Calculated properties

formula, space group, system, theory, remark, result
cubic CoSi2, Fm-3m, "free-standing (111) slab, 1.12 nm thick,, 11 atomic layers, both faces Si-terminated and cut 1.53 Å above the next Si layer", PBEsol on rescaled r²SCAN geometries, this method missed its lab check on elements' work functions, work function 5.58 eV
"pseudomorphic Ru on TiN(111), with a full layer of O in the places of the next N", -, 1 monolayer, r²SCAN+rVV10, an idealized termination, "work function Φ 4.95 eV; d_min between first-ML atoms and substrate O 2.15 Å; Bader charge q per atom, first atomic layer 0.22 e; absolute value of the Hirshfeld-projected spin moment per atom, top layer 2.63 Bohr magnetons; Ed − EF of the surface layer -0.94 eV"